DFT results

alpha-quartz SiO2 (P3221), N on O's site, in its lowest form at each charge by DD-r2SCAN (remark: the supercell may bias an open shell's anisotropy; not checked against measurements) → lowest principal value of the force dipole tensor at defect charge q = +1, Fermi level at the top of the valence band (positive when it dilates the crystal) -1.0 eV, middle eigenvalue of the elastic dipole tensor, charge state +1, EF at the valence band maximum (positive for lattice expansion) 1.4 eV, largest principal value of the elastic dipole tensor in charge state +1 with the Fermi level at the VBM (positive for lattice expansion) 2.1 eV
substitutional defect H_Se in an unsupported InSe sheet one monolayer thick by r2SCAN+rVV10 (remark: such values missed their lab check) → (1+/0) thermodynamic transition level above the valence band edge 1.11 eV, (1+/0) thermodynamic transition level below the conduction band edge 0.96 eV, (+1/0) charge transition level relative to the vacuum level -5.16 eV, (0/1−) thermodynamic transition level above the valence band edge 1.49 eV, (0/1−) thermodynamic transition level below the conduction band edge 0.59 eV, (0/-1) charge transition level relative to the vacuum level -4.78 eV
CoSi₂ (Fm3̄m, cubic), randomly placed P atoms on Si sites, concentration 18% on the silicon sublattice, 12.1 per 100 sites overall by LDA on PBEsol geometries → Fermi-level DOS per atom 0.29 states/(eV atom)
a-InGaZnO (In:Ga:Zn = 1:3:6), Zn atom (bonded to 4 O; 2.66 Å from the defect) at interstitial H (charge -1; as a hydroxyl; nearest metals Zn at 2.4 Å, Zn at 2.4 Å, Zn at 2.6 Å, Zn at 2.7 Å and In at 2.7 Å) by HSE06 on r2SCAN geometries (remark: such values missed their lab check; a learned potential made the glass; it may ionize in a larger cell; metals trap two of the electrons, and in HSE06 such forms are almost never as stable as charge +1) → electric quadrupole interaction constant C_Q(⁶⁷Zn) 19.2 MHz
O-vacancy defect in a-In-Ga-Zn-O of metal composition In:Ga:Zn = 3:2:1 (atomic), 174-atom supercell, sample 6 by HISS + transition-state theory with r2SCAN prefactors (remark: a learned potential made the glass; not checked against measurements; the highest saddle's energy is only estimated) → effective activation energy of defect diffusion, charge state +2, 100 to 400 °C 1.59 eV, base-10 logarithm of the diffusivity prefactor D0 in cm²/s in the +2 charge state, 100–400 °C -0.1
Pb (Fm-3m), r2SCAN structure by PBEsol + Boltzmann transport with a constant relaxation time (remark: the same calculation in r2SCAN missed its lab check on Hall coefficients for a constant mean free path; the mean Hall coefficient's sign depends on the scattering that is assumed) → initial slope dρ_H/dB of the ordinary Hall resistivity at 295 K (negative if electron-like) -0.176 ×10⁻¹⁰ m³/C
gaseous ScOBr, name: bromooxoscandium by ωB97M-V without VV10//ωB97X-D3(BJ) (remark: not checked against measurements) → electronic contribution to the mean static polarizability 8.12 Å^3
L12 Pt3Ag (Pm-3m), (110) top surface, current along [001], single crystal with fully diffuse surfaces by r2SCAN + a Boltzmann size-effect model (remark: not checked against measurements; its bulk resistivity comes from a calculation that missed its lab check) → 295 K resistivity of a 5 nm-thick film 19.1 μΩ cm, 295 K resistivity of a 10 nm-thick film 14.3 μΩ cm, 295 K resistivity of a 20 nm-thick film 11.6 μΩ cm
clean Si(001)-(2×1) with one Ge substituted at the closest like top-layer site that is not bonded to the reaction site, reaction SiH2Cl2(g) → SiHCl2* + H* (dissociative adsorption) at the two atoms of one dimer (bare Si and bare Si), 2.36 nm² surface cell by transition-state theory on rev-vdW-DF2//r2SCAN+rVV10 (remark: r2SCAN+rVV10 missed its lab check on barriers) → log10(k/s⁻¹) from the adsorbed state at 800 °C 10.4, log10(k/s⁻¹) from the adsorbed state at 1000 °C 10.7
P21/c monoclinic phase of ZrO₂ with Ga dopants at 6.25% of cation sites and charge-neutralizing O vacancies at 1.56% of sites, on a (111) polar-phase template at +3% epitaxial strain, in its own energetically favored orientation, one Zr₃₀Ga₂O₆₃ quasirandom configuration by PBEsol (remark: not checked against measurements) → calculated band gap Eg (counting any defect levels) 3.7 eV
H₃PO₄ + SiH₂(SiH₃)₂ → P(O)(OH)₂(OSiH₂SiH₃) + SiH₄ (in water), 1 M undissociated species in pure water, implicit solvent only by LC-ωPBE-D3(BJ)/SMD//B3LYP-D4 (remark: checked against only a few measurements) → ΔG_rxn at 25 °C -59.5 kJ/mol
loss of H₂O from BF(OH₂) to give BF in the gas phase by ωB97M-V//ωB97X-D3(BJ) (remark: not checked against measurements; the neutral has a lower form) → bond dissociation energy (BDE) at 0 K 0.04 eV
gaseous RuClBr2⁺, triplet, cation of: dibromochlororuthenium by r2SCAN-D4//ωB97X-D3(BJ) (remark: the singlet is spin-contaminated, so the true gap is probably about twice this; a ground state's spin is unsure) → electronic energy of the singlet state with respect to the triplet state 0.38 eV
GaH(NH₂)⁻ + H dissociation channel of isolated GaH₂(NH₂)⁻ by ωB97M-V//ωB97X-D3(BJ) (remark: not checked against measurements; the ion is at best metastable) → E_diss at 0 K 2.07 eV
β-Ga2O3 (C2/m) with Tl on 8.33% of the Ga sites (3.2×10²¹ cm⁻³), periodic array of neutral dopants, site beside 6 O, at the undoped r2SCAN lattice, site symmetry m, no spin-orbit coupling by LAK on r2SCAN geometries (remark: not checked against measurements) → doping-induced shift of the lowest VBM-derived level -0.287 eV, spectral weight of the lowest VBM-derived level 11 %, energy shift upon doping of the second-lowest component of the split valence band maximum -0.008 eV, weight of the second-lowest split VBM level in the spectral function 77 %
clean (0001) surface of ruthenium, reaction RuO4 → RuO3* + O* at a full inhibitor layer of 3-hexyne (bound by hexyne → C6H9* + ½ H2; 3.2 per nm²), less one molecule per cell,, 1.57 nm² supercell by r2SCAN+rVV10 (remark: not checked against measurements; from a constrained structure, not a true saddle) → ETS − E(separated reactants) -3.90 eV, activation barrier from the adsorbed state 0.12 eV, transition-state energy difference between the inhibited and uninhibited surfaces (inhibited − uninhibited, each at its best site) 1.36 eV
low-density a-InGaZnO₄ (ρ = 5.53 g/cm³), O atom (bonded to 1 In and 2 Ga at 1.80 to 2.17 Å), defect-free quenched configuration #3 by r2SCAN with semicore states (remark: such values missed their lab check; a learned potential made the glass) → ¹⁷O quadrupolar coupling constant C_Q 4.37 MHz
CdS (P6₃mc, hexagonal), I2 stacking fault on (0001), εzz = +3% (z ∥ plane normal), enthalpy at the corresponding fixed σzz, repeat distance 49 Å by TASK on r2SCAN geometries (remark: not checked against measurements) → calculated narrowing of the energy gap Eg 0.022 eV, ΔE_VBM (E_VBM minus that of the perfect crystal) 0.006 eV, ΔEc relative to the perfect crystal (positive = higher in energy) -0.016 eV
the gas-phase ion-pair formation e⁻ + HfHCl2 → HfHCl⁺ + Cl⁻ + e⁻ by ωB97M-V//ωB97X-D3(BJ) (remark: not checked against measurements) → 0 K thermochemical limit for the reaction 8.99 eV
Ag on the Ni site at the (110) twin boundary in MnP-type NiSi, solute coverage of one atom per 0.68 nm² by RPBE (remark: not checked against measurements; the fracture surfaces are metastable) → solute-induced change in the work of separation per solute atom in the Rice-Wang model, lowest-energy site on either fracture surface (negative = embrittling) -1.45 eV
Ge_2O≡Ge dangling bond near the Ge(001)/Al₂O₃ interface, 0.3 Å into the Ge from interface 2, the lower (001) face of Ge against Al2O3, total charge 0, reaction: Ge• + H2 → Ge-H + H by r2SCAN (remark: one path at one site in one model; the released atom ends up bonded, not free; an end point may not be fully relaxed; more than one step, with one saddle converged; not checked against measurements) → activation energy of the reverse reaction 0.64 eV
MgF2(110), reaction MgH* + F* + H2(g) → MgH2* + HF(g) at a top Mg atom (originally bonded to 5 F), 1.58 nm² cell by HSE06-D3(BJ)//r2SCAN+rVV10 (remark: not checked against measurements; a state may be metastable) → energy of reaction for ligand uptake 2.38 eV
ring opening of adsorbed cyclo[CCCH₂CCCHCHCH] to adsorbed CH₂CCCHCHCHCC on the mixed Al/Ir-terminated IrAl(110) surface by RPBE//rev-vdW-DF2 (remark: not checked against measurements) → ΔE of reaction with adsorbates at infinite separation 0.03 eV
splitting of surface-bound SiBrCl₃ into surface-bound SiCl₃ and one bromine adatom on the silicon/titanium-terminated (131) face of C54 TiSi₂ (a-axis shortest, c-axis longest) by harmonic transition-state theory on rev-vdW-DF2 (remark: this method missed its lab check on barriers; no saddle was found on the path) → base-10 logarithm of the forward reaction rate constant in s⁻¹ at 200 °C 12.8, base-10 logarithm of the forward reaction rate constant in s⁻¹ at 300 °C 12.9, base-10 logarithm of the forward reaction rate constant in s⁻¹ at 400 °C 13.0, log10 of the site-normalized backward rate constant in s⁻¹ at unit coverages, 300 °C -9.2, base-10 logarithm of the reactive sticking coefficient at 300 °C 0.0